Simulation summary

| Crystal | Symmetry | Case | Theory | Result |
|---|---|---|---|---|
| NbS | P3m1, trigonal | substitutional Si on the Nb site (Si(Nb)), site fraction 1/18 | DFT (PBEsol) | ΔE_sub 2.78 eV |
| SrMgAgSn2 | I-4m2 | (100) surface, 9.2 Å film | DFT (PBEsol) | E_surf 0.84 J m⁻² |
| KNa2PO3S | Cm, monoclinic | substitutional Cl on the S site (Cl(S)), site fraction 1/4 | HSE06 hybrid DFT | calculated widest band gap in the vicinity of the Fermi level 2.446 eV; calculated HOMO-LUMO energy gap ΔEHL 2.446 eV; net spin magnetic moment per cell 1 μB; maximum atom-resolved spin moment 0.143 μB |
| MgZrRuRh | F-43m | - | r2SCAN meta-GGA | volume per atom 16.1 Å³ per atom |
| SrScCuTe3 | P2_1/m, monoclinic | neutral vacancy on the Sr sublattice (V(Sr)), calculated in a cell of 24 atoms | r2SCAN meta-GGA | calculated widest band gap in the vicinity of the Fermi level 0.467 eV; calculated HOMO-LUMO energy gap ΔEHL 0.000 eV |
| Ti3TaAl2C2 | P3m1, trigonal | - | HSEsol | DOS within ~0.4 eV of EF 0.260 states/eV per atom |
| Zr3Ti5N8 | R-3m, rhombohedral | substitutional Bi on the Zr site (Bi(Zr)) (site 1 of 2), 11.1% Bi substitution | r2SCAN meta-GGA | DOS within ~0.4 eV of EF 0.390 states/eV per atom |
| La4Ni3Bi8 | P-4m2 | Sn substituting for Bi (site 2 of 4), 1 in 16 | DFT-LDA | DOS within ~0.4 eV of EF 0.685 states/eV per atom |
| CsTlI4 | P2_1/c, monoclinic | substitutional Cl on the I site (Cl(I)) (3-fold site), site fraction 1/16 | r2SCAN+D3(BJ)-ATM | ΔE_sub -0.44 eV |
| Sn2Se3 | R-3m, rhombohedral | freestanding sheet, number of layers: 2 | PBEsol+D3(BJ) | E_vac − EF 4.91 eV |
| ZrPd2Cu | Pmmn, orthorhombic | - | EAM (force field) | lowest q = 0 optical phonon frequency ν_opt (minus sign if imaginary) 64.35 1/cm |
| Na6MgSn2 | C2/m, monoclinic | (001)-oriented surface, slab thickness = 9.2 Å | HSE06 hybrid DFT | ionisation energy 2.90 eV |
| Sc6Sn2O | P-3m1, trigonal | (0001)-oriented surface, slab thickness = 10.2 Å | HSE06 hybrid DFT | E_vac − EF 3.90 eV |
| Rb2ScInCl6 | R-3, rhombohedral | neutral interstitial H (H(i)), calculated in a cell of 30 atoms | DFT (PBEsol) | net spin magnetic moment per cell 1 μB |
| SrCo4Ge6 | I-42m, tetragonal | (001)-oriented surface, slab thickness = 4.3 Å | HSE06 hybrid DFT | DOS within ~0.2 eV of EF 0.468 states/eV per atom |
| SnSiGe2 | Pmc2_1, orthorhombic | neutral Ge-on-Si antisite defect (Ge(Si)) (site 2 of 2), calculated in a cell of 32 atoms | r2SCAN meta-GGA | mean outward displacement of first-shell atoms from the defect site 0.042 angstrom; greatest distance moved by any host atom 0.045 angstrom |